DFT results

## pristine Ru(0001), reaction [C2H3O2]* + HfCpCl3 → Cl* + [C2H3O2]Hf(C5H5)Cl2* (HfCpCl3 = trichloro(cyclopentadienyl)hafnium) at a full inhibitor layer of acetic acid (bound by AcOH → C2H3O2* + ½ H2; 7.6 per nm²), less one molecule per cell,, surface cell area 1.57 nm²
r²SCAN+rVV10 results
Hf–O distance of the forming or breaking bond in the activated complex: 2.02 Å
Hf–Cl distance of the forming or breaking bond in the activated complex: 3.09 Å
Cl–Ru distance of the forming or breaking bond in the activated complex: 2.63 Å